Relaxed structures from a DFT study of these cases:
- tetrakis(dimethylamido)hafnium adsorbed on a full inhibitor layer of acetylacetone (enol) (bound by Hacac + OH* → C5H7O2* + H2O; 2.5 per nm²) on a disordered RuO2 layer on Ru(0001), with 3.8 OH per nm² (a model of ruthenium's native oxide)
- the reaction O-H* + Hf(NMe2)4 → O-Hf(NMe2)3* + HNMe2 (Hf(NMe2)4 = tetrakis(dimethylamido)hafnium) at a full inhibitor layer of acetylacetone (enol) (bound by Hacac + OH* → C5H7O2* + H2O; 2.5 per nm²) on a disordered RuO2 layer on Ru(0001), with 3.8 OH per nm² (a model of ruthenium's native oxide)
- tetrakis(dimethylamido)hafnium adsorbed on a full inhibitor layer of acetylacetone (enol) (bound by Hacac + OH* → C5H7O2* + H2O; 2.5 per nm²), less one molecule per cell, on a disordered RuO2 layer on Ru(0001), with 3.8 OH per nm² (a model of ruthenium's native oxide)
- the reaction O-H* + Hf(NMe2)4 → O-Hf(NMe2)3* + HNMe2 (Hf(NMe2)4 = tetrakis(dimethylamido)hafnium) at a full inhibitor layer of acetylacetone (enol) (bound by Hacac + OH* → C5H7O2* + H2O; 2.5 per nm²), less one molecule per cell, on a disordered RuO2 layer on Ru(0001), with 3.8 OH per nm² (a model of ruthenium's native oxide)

They can include metastable forms and reference structures, such as a clean host or a free molecule. Learned potentials proposed many of the starting structures, and made any amorphous part.

A slab (C28H54HfN4O39Ru91, net moment 2.8 μB), relaxed in r2SCAN+rVV10 with the first 25 atoms held:
217
Lattice="13.485 0 0 -6.7425 11.6784 0 0 0 30" pbc="T T F"
Ru 1.348 0.779 6
Ru 4.045 0.779 6
Ru 6.742 0.779 6
Ru 9.439 0.779 6
Ru 12.136 0.779 6
Ru 0 3.114 6
Ru 2.697 3.114 6
Ru 5.394 3.114 6
Ru 8.091 3.114 6
Ru 10.788 3.114 6
Ru -1.349 5.45 6
Ru 1.348 5.45 6
Ru 4.045 5.45 6
Ru 6.742 5.45 6
Ru 9.439 5.45 6
Ru -2.697 7.786 6
Ru 0 7.786 6
Ru 2.697 7.786 6
Ru 5.394 7.786 6
Ru 8.091 7.786 6
Ru -4.046 10.121 6
Ru -1.349 10.121 6
Ru 1.348 10.121 6
Ru 4.045 10.121 6
Ru 6.742 10.121 6
Ru 5.393 1.563 8.038
Ru -1.357 3.912 8.049
Ru 1.342 3.9 8.018
Ru 4.041 3.894 8.031
Ru 9.436 3.886 8.019
Ru -2.673 6.232 8.043
Ru -0.023 6.242 8.045
Ru 2.721 6.235 8.035
Ru -4.041 8.54 8.023
Ru 1.348 8.572 8.027
Ru 6.745 8.554 8.017
Ru -5.376 10.909 8.033
Ru 0.003 1.542 8.055
Ru 10.783 1.548 8.072
Ru 2.686 1.561 8.066
Ru 8.098 1.552 8.083
Ru 6.75 3.883 8.053
Ru 5.411 6.208 8.059
Ru 8.076 6.236 8.062
Ru -1.347 8.574 8.065
Ru 4.075 8.587 8.062
Ru -2.708 10.893 8.058
Ru -0.019 10.892 8.065
Ru 2.704 10.898 8.101
Ru 5.385 10.921 8.051
Ru -0.026 3.175 10.044
Ru 9.437 5.423 10.042
Ru 1.362 5.51 10.032
Ru 6.699 0.759 10.131
Ru 4.055 0.854 10.119
Ru 2.625 3.148 10.118
Ru 5.395 3.078 10.116
Ru 8.143 3.059 10.144
Ru 10.757 3.098 10.059
Ru 4.081 5.425 10.116
Ru 5.402 7.676 10.126
Ru -2.675 7.779 10.131
Ru 0.011 7.806 10.124
Ru 2.77 7.792 10.082
Ru 8.187 7.774 10.139
Ru 1.231 10.034 10.141
Ru -4.069 10.098 10.088
Ru 6.788 10.264 10.05
Ru 1.322 0.808 10.152
Ru 9.437 0.849 10.198
Ru 12.175 0.848 10.209
Ru 6.757 5.382 10.156
Ru 4.224 10.046 10.244
Ru -1.382 10.1 10.191
Ru -1.295 5.448 10.268
O 2.612 10.778 11.344
O -0.68 4.102 11.756
O 9.54 5.131 11.944
O 4.028 1.182 12.049
O 1.381 5.865 12.04
O 5.564 7.379 12.033
O 3.067 7.96 12.039
O 6.639 0.702 12.096
O 1.181 0.948 12.14
O 8.694 2.494 12.098
O 2.19 3.29 12.07
O 8.463 7.718 12.14
O -2.353 10.155 12.066
O 11.94 1.17 12.203
Ru 6.752 8.885 12.203
O 4.977 9.909 12.189
O 6.701 5 12.292
O 4.053 5.16 12.264
Ru 6.377 11.323 12.314
Ru -4.003 11.471 12.29
Ru 6.76 2.684 12.388
Ru 4.06 3.119 12.407
Ru -0.077 7.309 12.586
Ru 1.791 9.305 12.608
Ru -2.829 8.165 12.726
Ru -0.507 10.51 12.742
Ru -2.175 5.331 12.766
O -5.549 10.271 12.826
Ru 0.819 4.288 13.101
Ru 8.281 5.937 13.172
Ru 2.885 6.442 13.246
Ru 5.382 6.119 13.476
O -1.11 8.645 13.482
O 5.394 2.888 13.635
O 10.932 3.618 13.734
O -0.484 5.7 13.726
O -3.282 6.566 13.778
O 1.438 7.73 13.795
O 0.991 10.467 13.826
O 0.119 2.851 13.945
Ru 12.013 1.948 14.107
Ru 9.145 2.77 14.161
O 8.322 4.436 14.208
O 6.954 6.915 14.241
O -3.567 9.398 14.227
O 2.922 0.45 14.296
O 10.272 1.291 14.28
O 2.336 4.781 14.395
O 12.761 0.095 14.494
O 7.574 1.57 14.631
O 4.15 7.351 14.553
H 5.137 9.315 15.041
H 6.889 9.372 15.049
H 5.169 0.85 15.075
O 5.079 4.98 15.201
H 2.094 5.025 15.301
H 4.011 6.934 15.42
C -3.991 9.384 15.42
C 2.579 0.186 15.488
H -0.582 11.151 15.544
H -0.987 7.902 15.647
C 6.002 9.697 15.593
C 5.928 11.179 15.635
H -0.717 5.406 15.725
H 8.329 7.65 15.681
H 1.825 8.838 15.716
C 5.88 0.493 15.824
C 7.094 1.363 15.792
H 1.494 1.976 15.863
H -3.454 7.375 15.937
H 7.656 5.128 16.008
H 3.117 10.02 15.973
O -1.328 2.443 16.096
O 9.47 3.138 16.142
C -4.254 8.09 16.122
C -4.269 10.597 16.073
C 2.31 1.409 16.323
H 3.19 2.059 16.297
C 5.549 4.855 16.347
C 2.195 9.604 16.401
H 1.462 10.421 16.414
H 6.011 9.258 16.591
C 6.89 5.369 16.745
C -0.722 7.883 16.715
C 12.506 0.187 16.83
H 5.408 0.476 16.806
C -0.421 5.517 16.778
H 6.815 6.461 16.777
C 12.369 1.575 16.996
C 7.616 1.884 16.98
H 0.265 4.706 17.029
N 0.186 6.8 16.985
H -0.273 8.843 16.972
C 8.74 2.704 17.087
H -4.6 10.549 17.102
O 2.809 5.582 17.164
H -4.411 8.239 17.191
H -1.655 7.763 17.284
H 2.062 1.158 17.354
C 4.745 4.224 17.372
H -1.343 5.408 17.37
C 3.473 4.567 17.703
H 7.161 5.013 17.737
N 2.408 9.066 17.734
H 5.822 11.274 17.734
H 7.113 1.615 17.899
H 5.257 3.518 18.016
Hf 1.989 7.168 18.279
H 4.845 7.353 18.319
H 3.809 10.549 18.277
C -0.965 2.119 18.392
H -1.341 3.138 18.447
H 1.78 3.499 18.396
H 9.747 4.063 18.394
C 9.169 3.143 18.462
C 2.882 10.088 18.644
H 0.095 2.116 18.66
H 2.144 10.902 18.74
C 2.748 3.826 18.785
H 9.8 2.369 18.905
H 12.007 1.485 19.117
H 3.3 2.952 19.125
H 8.311 3.285 19.12
C 4.77 7.142 19.393
H 2.566 4.487 19.639
H 5.373 6.241 19.589
H 3.068 9.669 19.636
H 0.166 5.114 19.674
H -1.344 6.036 19.68
N 0.422 7.197 19.652
H -1.224 8.516 19.735
N 3.387 6.983 19.795
H 0.372 9.285 19.813
H 5.252 7.981 19.922
C -0.307 6.024 20.055
C -0.198 8.409 20.126
H -0.363 5.939 21.151
C 3.29 6.692 21.201
H -0.27 8.42 21.225
H 3.801 5.75 21.469
H 2.243 6.608 21.498
H 3.754 7.481 21.816

A slab (C28H54HfN4O39Ru91, net moment 6.5 μB), relaxed in r2SCAN+rVV10 with the first 25 atoms held:
217
Lattice="13.485 0 0 -6.7425 11.6784 0 0 0 30" pbc="T T F"
Ru 1.348 0.779 6
Ru 4.045 0.779 6
Ru 6.742 0.779 6
Ru 9.439 0.779 6
Ru 12.136 0.779 6
Ru 0 3.114 6
Ru 2.697 3.114 6
Ru 5.394 3.114 6
Ru 8.091 3.114 6
Ru 10.788 3.114 6
Ru -1.349 5.45 6
Ru 1.348 5.45 6
Ru 4.045 5.45 6
Ru 6.742 5.45 6
Ru 9.439 5.45 6
Ru -2.697 7.786 6
Ru 0 7.786 6
Ru 2.697 7.786 6
Ru 5.394 7.786 6
Ru 8.091 7.786 6
Ru -4.046 10.121 6
Ru -1.349 10.121 6
Ru 1.348 10.121 6
Ru 4.045 10.121 6
Ru 6.742 10.121 6
Ru 5.392 1.563 8.037
Ru -1.358 3.914 8.05
Ru 1.342 3.901 8.019
Ru 4.041 3.894 8.033
Ru 9.437 3.887 8.019
Ru -2.67 6.231 8.044
Ru -0.023 6.241 8.043
Ru 2.72 6.236 8.034
Ru -4.04 8.541 8.021
Ru 1.348 8.572 8.027
Ru 6.745 8.555 8.015
Ru -5.377 10.91 8.032
Ru 0.002 1.542 8.055
Ru 8.097 1.55 8.083
Ru 10.781 1.547 8.075
Ru 2.685 1.561 8.065
Ru 6.75 3.886 8.052
Ru 5.41 6.209 8.059
Ru 8.076 6.238 8.06
Ru -1.347 8.574 8.065
Ru 4.075 8.588 8.062
Ru -2.708 10.894 8.059
Ru -0.018 10.894 8.066
Ru 2.705 10.899 8.104
Ru 5.383 10.921 8.05
Ru -0.026 3.173 10.045
Ru 9.433 5.425 10.041
Ru 1.364 5.51 10.033
Ru 6.788 10.262 10.047
Ru 6.696 0.76 10.134
Ru 4.056 0.853 10.119
Ru 2.626 3.149 10.116
Ru 5.392 3.084 10.113
Ru 8.137 3.061 10.135
Ru 10.755 3.101 10.06
Ru 4.082 5.426 10.115
Ru 6.758 5.385 10.149
Ru 5.403 7.677 10.126
Ru -2.678 7.775 10.131
Ru 0.011 7.804 10.123
Ru 2.768 7.793 10.08
Ru 8.188 7.777 10.136
Ru 1.229 10.032 10.142
Ru -4.071 10.102 10.086
Ru 1.32 0.808 10.152
Ru 12.174 0.85 10.21
Ru 9.432 0.855 10.207
Ru 4.225 10.046 10.245
Ru -1.379 10.1 10.19
Ru -1.296 5.45 10.294
O 2.61 10.771 11.348
O -0.68 4.087 11.758
O 9.492 5.075 11.939
O 4.041 1.176 12.048
O 1.392 5.851 12.041
O 5.57 7.372 12.033
O 3.07 7.96 12.038
O 6.649 0.692 12.1
O 1.181 0.946 12.139
O 8.717 2.446 12.071
O 2.214 3.281 12.076
O 8.476 7.727 12.128
O -2.361 10.151 12.065
O 11.944 1.162 12.2
Ru 6.759 8.88 12.197
O 4.98 9.904 12.189
O 6.723 4.991 12.285
O 4.069 5.158 12.27
Ru 6.377 11.32 12.311
Ru -4.002 11.471 12.287
Ru 6.787 2.676 12.408
Ru 4.086 3.107 12.412
Ru -0.077 7.289 12.578
Ru 1.792 9.296 12.613
Ru -2.84 8.151 12.713
Ru -0.518 10.505 12.746
Ru -2.19 5.285 12.762
O -5.546 10.269 12.819
Ru 0.822 4.271 13.1
Ru 8.295 5.929 13.181
Ru 2.889 6.437 13.247
Ru 5.383 6.104 13.469
O -1.115 8.623 13.468
O 5.405 2.87 13.647
O 10.912 3.593 13.736
O -0.498 5.675 13.704
O -3.307 6.54 13.75
O 1.436 7.713 13.793
O 0.978 10.439 13.83
O 0.11 2.845 13.944
Ru 12.005 1.926 14.121
Ru 9.135 2.743 14.137
O 8.237 4.388 14.248
O 6.99 6.891 14.219
O -3.576 9.371 14.225
O 2.931 0.423 14.293
O 10.289 1.251 14.267
O 2.34 4.77 14.388
O 12.776 0.082 14.497
O 4.163 7.344 14.549
O 7.582 1.526 14.637
H 5.172 9.293 15.037
H 6.925 9.363 15.042
H 5.176 0.809 15.085
O 5.07 4.968 15.193
H 2.102 5.014 15.296
H 4.026 6.928 15.417
C -3.971 9.361 15.427
C 2.591 0.162 15.488
C 6.036 9.679 15.589
H -0.575 11.117 15.579
C 5.952 11.16 15.636
H -0.709 5.468 15.7
H 8.366 7.622 15.73
H -0.96 7.968 15.658
H 1.866 8.828 15.713
C 5.885 0.464 15.841
C 7.098 1.338 15.797
H 1.499 1.95 15.853
H -3.41 7.357 15.937
H 7.645 5.087 16.025
H 3.16 10.008 15.974
O -1.329 2.417 16.107
O 9.473 3.104 16.111
C -4.208 8.068 16.142
C -4.247 10.576 16.079
C 2.316 1.387 16.317
H 3.194 2.04 16.289
C 5.538 4.842 16.341
C 2.233 9.596 16.397
H 1.502 10.414 16.401
H 6.05 9.237 16.586
C 6.874 5.361 16.747
H 6.807 6.454 16.74
C -0.7 7.935 16.727
C 12.528 0.163 16.834
H 5.411 0.462 16.822
C -0.431 5.563 16.761
C 12.379 1.55 17.004
C 7.615 1.879 16.978
H 0.242 4.741 17.012
N 0.192 6.836 16.988
H -0.237 8.885 16.996
C 8.744 2.694 17.068
O 2.803 5.579 17.148
H -4.565 10.531 17.112
H -4.336 8.219 17.214
H 2.066 1.141 17.349
H -1.364 5.459 17.336
H -1.637 7.822 17.29
C 4.728 4.206 17.359
C 3.459 4.556 17.688
N 2.436 9.063 17.734
H 5.852 11.248 17.737
H 7.124 5.035 17.755
H 7.111 1.629 17.902
H 5.235 3.493 18
H 9.767 4.071 18.345
Hf 2.009 7.164 18.273
H 4.864 7.351 18.314
H 3.824 10.557 18.279
C -0.957 2.091 18.401
C 9.181 3.156 18.433
H 1.758 3.491 18.366
H -1.32 3.115 18.453
C 2.901 10.088 18.645
H 0.1 2.072 18.679
H 2.157 10.896 18.741
C 2.722 3.818 18.764
H 9.806 2.387 18.892
H 11.999 1.464 19.121
H 3.271 2.943 19.111
H 8.327 3.32 19.09
C 4.79 7.134 19.387
H 2.533 4.479 19.616
H 0.154 5.102 19.628
H 5.39 6.23 19.577
H 3.089 9.67 19.637
H -1.339 6.051 19.687
N 0.447 7.18 19.653
N 3.407 6.973 19.789
H -1.173 8.526 19.791
H 5.273 7.969 19.921
H 0.438 9.263 19.866
C -0.294 6.009 20.041
C -0.145 8.39 20.165
H -0.331 5.897 21.135
C 3.31 6.673 21.193
H -0.202 8.374 21.264
H 3.823 5.731 21.454
H 2.263 6.584 21.489
H 3.771 7.459 21.813

A slab (C28H54HfN4O39Ru91, net moment 4.1 μB), relaxed in r2SCAN+rVV10 with the first 25 atoms held:
217
Lattice="13.485 0 0 -6.7425 11.6784 0 0 0 30" pbc="T T F"
Ru 1.348 0.779 6
Ru 4.045 0.779 6
Ru 6.742 0.779 6
Ru 9.439 0.779 6
Ru 12.136 0.779 6
Ru 0 3.114 6
Ru 2.697 3.114 6
Ru 5.394 3.114 6
Ru 8.091 3.114 6
Ru 10.788 3.114 6
Ru -1.349 5.45 6
Ru 1.348 5.45 6
Ru 4.045 5.45 6
Ru 6.742 5.45 6
Ru 9.439 5.45 6
Ru -2.697 7.786 6
Ru 0 7.786 6
Ru 2.697 7.786 6
Ru 5.394 7.786 6
Ru 8.091 7.786 6
Ru -4.046 10.121 6
Ru -1.349 10.121 6
Ru 1.348 10.121 6
Ru 4.045 10.121 6
Ru 6.742 10.121 6
Ru 5.388 1.564 8.034
Ru -1.353 3.913 8.047
Ru 1.344 3.904 8.025
Ru 4.038 3.903 8.033
Ru 6.747 3.883 8.047
Ru 9.441 3.885 8.013
Ru -2.667 6.234 8.041
Ru -0.019 6.239 8.05
Ru -4.039 8.542 8.024
Ru 1.359 8.569 8.031
Ru 6.743 8.55 8.024
Ru -5.371 10.909 8.035
Ru 5.384 10.916 8.049
Ru 0.001 1.544 8.051
Ru 8.099 1.548 8.079
Ru 10.782 1.546 8.069
Ru 2.686 1.562 8.065
Ru 2.722 6.239 8.052
Ru 5.402 6.209 8.063
Ru 8.076 6.238 8.053
Ru -1.345 8.573 8.061
Ru 4.072 8.581 8.073
Ru -2.71 10.894 8.058
Ru -0.019 10.892 8.06
Ru 2.707 10.898 8.1
Ru -0.016 3.167 10.048
Ru 9.44 5.423 10.029
Ru 6.793 10.262 10.044
Ru 6.691 0.759 10.124
Ru 4.052 0.863 10.126
Ru 5.392 3.081 10.106
Ru 8.155 3.056 10.125
Ru 10.763 3.096 10.055
Ru 2.632 3.15 10.116
Ru 4.079 5.433 10.141
Ru 6.77 5.368 10.143
Ru 1.369 5.51 10.052
Ru 5.405 7.67 10.143
Ru -2.68 7.774 10.13
Ru 0.02 7.806 10.117
Ru 2.773 7.795 10.126
Ru 8.185 7.771 10.136
Ru 1.231 10.039 10.126
Ru -4.058 10.095 10.1
Ru 1.308 0.818 10.15
Ru 12.171 0.842 10.195
Ru 9.433 0.852 10.208
Ru 4.224 10.041 10.245
Ru -1.369 10.102 10.185
Ru -1.294 5.468 10.285
O 2.602 10.763 11.345
O -0.748 4.097 11.729
O 9.528 5.104 11.932
O 8.703 2.414 12.046
O -2.437 10.146 12.026
O 6.604 0.681 12.08
O 1.138 0.968 12.133
O 4.019 1.222 12.053
O 2.187 3.275 12.078
O 1.4 5.868 12.062
O 5.596 7.342 12.052
O 8.436 7.696 12.144
O 3.069 7.969 12.12
O 11.915 1.161 12.179
O 6.775 4.884 12.156
Ru 6.742 8.88 12.203
O 4.967 9.893 12.18
Ru 6.758 2.69 12.33
Ru 6.357 11.318 12.298
Ru -4.034 11.506 12.273
Ru 4.053 3.17 12.414
O 4.026 5.238 12.394
Ru -0.124 7.271 12.557
Ru 1.732 9.272 12.586
Ru -2.889 8.146 12.712
Ru -0.581 10.517 12.713
Ru -2.205 5.302 12.777
O -5.559 10.281 12.8
Ru 0.809 4.266 13.1
Ru 8.256 5.892 13.137
Ru 2.821 6.47 13.449
O -1.163 8.632 13.4
O 5.43 2.987 13.605
Ru 5.419 6.106 13.558
O 10.916 3.578 13.731
O -0.517 5.652 13.719
O -3.319 6.547 13.78
O 1.326 7.757 13.81
O 0.921 10.437 13.783
O 0.104 2.813 13.934
Ru 12 1.909 14.09
Ru 9.133 2.703 14.119
O 8.307 4.366 14.127
O 10.26 1.232 14.242
O -3.613 9.388 14.213
O 2.888 0.457 14.265
O 2.084 4.914 14.333
O 6.95 6.898 14.275
O 12.743 0.052 14.455
O 7.536 1.545 14.544
H 5.131 9.286 14.715
H 5.067 1.099 14.978
H 6.837 9.266 15.144
O 5.11 5.053 15.334
H -0.851 11.261 15.327
O 3.317 7.118 15.367
C -4.041 9.391 15.406
C 2.514 0.196 15.451
H 0.812 6.353 15.479
H -1.437 6.999 15.502
C 5.854 9.607 15.473
C 5.828 11.089 15.566
C 5.735 0.606 15.687
C 7.032 1.341 15.7
H 3.783 6.315 15.665
H 8.373 7.599 15.68
H 1.844 10.815 15.747
H 1.41 1.977 15.814
H -0.335 8.363 15.793
H 3.2 9.695 15.791
H 7.797 4.84 15.931
H -3.412 7.445 16.038
C -4.346 10.611 16.036
O -1.329 2.343 16.083
O 9.462 3.021 16.096
C -4.265 8.112 16.145
H 3.103 2.082 16.247
H -0.919 4.849 16.162
C -0.714 7.429 16.2
C 2.231 1.421 16.275
C 5.696 4.715 16.403
N 0.407 6.493 16.407
H 5.598 9.13 16.418
C 2.481 10.227 16.415
H 5.27 0.567 16.671
H 0.718 4.44 16.711
C 7.09 5.146 16.697
H 7.084 6.237 16.691
C 12.403 0.065 16.775
C -0.092 5.164 16.804
C 7.601 1.758 16.901
C 12.346 1.456 16.969
C 8.756 2.528 17.034
H 3.035 10.941 17.047
H -1.218 7.629 17.146
H -4.685 10.569 17.063
H -4.485 8.292 17.197
N 1.721 9.298 17.221
H 1.989 1.174 17.308
H -0.041 10.457 17.305
C 4.984 4.003 17.413
O 3.067 5.339 17.368
Hf 2.361 7.351 17.473
H 7.401 4.802 17.681
H 5.639 11.123 17.66
H 7.103 1.457 17.812
C 3.705 4.322 17.82
H -0.43 5.193 17.84
H 5.564 3.347 18.05
C 0.696 9.981 17.966
H 5.326 6.35 18.16
C -0.916 1.981 18.358
C 9.237 2.853 18.42
H 9.849 3.752 18.402
H 6.22 7.869 18.363
N 4.11 8.031 18.443
H 0.163 2.068 18.519
H -1.354 2.969 18.471
H 0.168 9.301 18.632
H 1.127 10.787 18.587
H 1.994 3.424 18.694
C 5.327 7.301 18.682
H 9.844 2.023 18.79
C 3.049 3.561 18.935
H -0.605 7.24 18.862
H 12.182 1.296 19.113
H 3.52 2.594 19.109
H 8.401 2.979 19.108
H 3.23 9.831 19.08
H 5.011 9.818 19.122
N 1.435 7.008 19.334
C 4.103 9.21 19.277
C 0.042 7.002 19.703
H 5.474 7.088 19.757
H 3.088 4.152 19.853
H -0.273 6.02 20.097
H 3.272 6.595 20.276
H 4.102 8.943 20.347
C 2.213 6.694 20.512
H -0.168 7.734 20.501
H 1.872 5.754 20.978
H 2.112 7.474 21.285

A slab (C23H48HfN4O38Ru91, net moment 3.6 μB), relaxed in r2SCAN+rVV10 with the first 25 atoms held:
205
Lattice="13.485 0 0 -6.7425 11.6784 0 0 0 27.5" pbc="T T F"
Ru 1.348 0.779 6
Ru 4.045 0.779 6
Ru 6.742 0.779 6
Ru 9.439 0.779 6
Ru 12.136 0.779 6
Ru 0 3.114 6
Ru 2.697 3.114 6
Ru 5.394 3.114 6
Ru 8.091 3.114 6
Ru 10.788 3.114 6
Ru -1.349 5.45 6
Ru 1.348 5.45 6
Ru 4.045 5.45 6
Ru 6.742 5.45 6
Ru 9.439 5.45 6
Ru -2.697 7.786 6
Ru 0 7.786 6
Ru 2.697 7.786 6
Ru 5.394 7.786 6
Ru 8.091 7.786 6
Ru -4.046 10.121 6
Ru -1.349 10.121 6
Ru 1.348 10.121 6
Ru 4.045 10.121 6
Ru 6.742 10.121 6
Ru 5.393 1.561 8.033
Ru 1.344 3.895 8.022
Ru 4.039 3.897 8.047
Ru 6.751 3.881 8.043
Ru 9.44 3.887 8.015
Ru -2.672 6.233 8.042
Ru -0.026 6.243 8.035
Ru 2.73 6.237 8.044
Ru -4.038 8.542 8.02
Ru 1.355 8.569 8.029
Ru 6.743 8.555 8.015
Ru -5.373 10.912 8.033
Ru 5.381 10.919 8.049
Ru 0.005 1.545 8.056
Ru 8.101 1.547 8.077
Ru 10.781 1.545 8.078
Ru 2.684 1.566 8.07
Ru -1.357 3.91 8.059
Ru 5.406 6.211 8.062
Ru 8.081 6.24 8.052
Ru -1.348 8.576 8.065
Ru 4.072 8.588 8.063
Ru -2.706 10.894 8.056
Ru -0.019 10.89 8.064
Ru 2.705 10.895 8.107
Ru 9.44 5.425 10.044
Ru 1.351 5.512 10.014
Ru 6.791 10.27 10.044
Ru 6.697 0.748 10.133
Ru 4.055 0.854 10.114
Ru 5.398 3.084 10.102
Ru 8.126 3.057 10.116
Ru 10.749 3.101 10.064
Ru -0.024 3.181 10.06
Ru 2.63 3.16 10.14
Ru 4.099 5.428 10.145
Ru 6.772 5.368 10.121
Ru 5.414 7.682 10.13
Ru -2.676 7.77 10.133
Ru 0.002 7.806 10.11
Ru 2.783 7.783 10.104
Ru 8.187 7.784 10.126
Ru 1.231 10.029 10.14
Ru -4.063 10.102 10.089
Ru 1.321 0.819 10.164
Ru 9.429 0.858 10.221
Ru 12.177 0.858 10.203
Ru -1.375 10.102 10.194
Ru -1.297 5.446 10.266
Ru 4.222 10.041 10.255
O 2.607 10.755 11.354
O -0.631 4.138 11.775
O 4.034 1.179 12.031
O 8.794 2.347 12.017
O 9.488 5.07 11.957
O 1.239 5.939 11.983
O 5.622 7.356 12.021
O 6.668 0.596 12.091
O 1.182 0.979 12.146
O 2.267 3.366 12.117
O 8.469 7.72 12.103
O 3.024 7.839 12.086
O -2.403 10.12 12.068
O 11.972 1.206 12.179
O 6.842 4.847 12.189
Ru 6.767 8.887 12.191
O 4.979 9.904 12.191
Ru 6.376 11.335 12.303
Ru -4.014 11.482 12.284
Ru 6.863 2.544 12.381
Ru 4.136 3.134 12.399
O 4.161 5.172 12.418
Ru -0.203 7.349 12.594
Ru 1.764 9.244 12.611
Ru -2.895 8.134 12.742
Ru -0.543 10.42 12.749
Ru -2.198 5.337 12.76
O -5.555 10.293 12.81
Ru 0.868 4.411 13.154
Ru 8.218 5.91 13.157
Ru 2.686 6.332 13.269
Ru 5.746 5.975 13.447
O 5.444 2.728 13.587
O -1.206 8.634 13.577
O 10.923 3.605 13.678
O -0.532 5.722 13.746
O -3.373 6.524 13.775
O 1.33 7.718 13.796
O 0.992 10.441 13.801
O 0.161 2.95 13.969
Ru 12.054 1.993 14.073
Ru 9.162 2.727 14.127
O 8.229 4.35 14.22
O 7.105 7.086 14.25
O -3.707 9.327 14.212
O 2.945 0.391 14.284
O 10.354 1.279 14.258
O 12.839 0.146 14.462
O 4.248 6.912 14.472
H 5.104 9.373 14.645
O 7.648 1.496 14.705
O 2.194 4.886 14.653
H 6.555 4.297 14.961
O 5.727 4.811 14.959
H 6.802 9.329 15.114
H 5.189 0.805 15.163
H 1.693 5.374 15.359
H 4.203 6.507 15.366
C -3.992 9.338 15.446
C 5.815 9.683 15.419
C 2.549 0.141 15.469
C 5.792 11.161 15.534
H -0.82 6.937 15.639
H 2.518 8.85 15.642
C 7.064 1.51 15.839
H 1.435 1.922 15.786
H -0.482 11.225 15.768
H 8.581 7.485 15.916
C 5.91 0.567 15.95
H -3.155 7.46 16.019
O -1.365 2.405 16.068
O 9.478 3.197 16.073
C -4.304 10.561 16.069
H 3.118 2.042 16.24
C -4.034 8.068 16.237
H 0.232 8.236 16.168
H 1.437 10.104 16.25
H 3.172 10.407 16.163
C 2.25 1.378 16.273
H -0.469 4.691 16.314
H 5.536 9.203 16.354
C 2.422 9.641 16.4
C -0.217 7.292 16.48
H 4.473 4.181 16.632
C 12.206 0.106 16.726
H 6.213 6.19 16.785
N 0.798 6.302 16.845
H 5.425 0.617 16.924
C 12.108 1.492 16.946
C 7.423 2.329 16.915
C 8.577 3.113 16.969
H -4.599 10.532 17.109
C 0.134 5.045 17.159
H 1.988 1.155 17.307
H -0.903 7.488 17.323
H -4.104 8.27 17.305
H 0.854 4.258 17.404
H 2.961 4.41 17.516
C 4.03 4.664 17.51
N 4.211 6.112 17.48
C 5.601 6.497 17.642
H 5.315 11.14 17.582
N 2.581 9.105 17.741
H 6.785 2.318 17.787
Hf 2.455 7.08 17.837
H 5.681 7.579 17.76
H 8.409 4.976 17.936
H -0.55 5.158 18.018
C 8.822 3.988 18.164
H 9.891 4.113 18.327
C 11.93 1.964 18.359
H -1.301 3.018 18.438
H 4.474 4.232 18.421
H 6.024 6.029 18.546
H 10.877 1.839 18.633
H 3.188 10.922 18.632
H 1.452 10.618 18.694
C 2.437 10.127 18.751
H 12.525 1.374 19.056
H 8.335 3.611 19.062
H 0.217 7.486 19.539
H 2.55 9.698 19.749
N 2.144 6.673 19.79
H 3.962 5.806 20.346
C 0.836 7.014 20.312
H 0.292 6.128 20.671
C 2.987 6.044 20.777
H 2.545 5.11 21.156
H 0.904 7.723 21.151
H 3.151 6.699 21.646
